First-principles data

Formula & Symmetry & System & Method & Result \\
\hline
Sb2STe2 & C2/m & (010) surface, 4.1 Å film & DFT (PBE) & mean distance to the closest neighbouring atom 2.610 angstrom; shortest nearest-neighbor distance 2.437 angstrom \\
orthorhombic NiTiSi2 & Pmn21 & (100) face, 7.6 Å thin film & DFT (PBEsol) & mean distance to the closest neighbouring atom 2.377 angstrom; geometric slab thickness excluding atomic radii 5.938 angstrom; shortest nearest-neighbor distance 2.288 angstrom \\
Bi2InSbTe6 & Pm & sheet, 1 layer & r2SCAN+D3(BJ) & mean distance to the closest neighbouring atom 2.996 angstrom; vertical height h between the lowest and highest atoms 7.436 angstrom; a-axis lattice constant 4.317 angstrom; lattice parameter b 7.481 angstrom \\
orthorhombic ordered Sn0.5Ge0.5Se & Pmc21 & 2D sheet, 3-layer & rev-vdW-DF2 & mean distance to the closest neighbouring atom 2.640 angstrom; vertical height h between the lowest and highest atoms 14.10 angstrom; mean interlayer distance 5.636 angstrom \\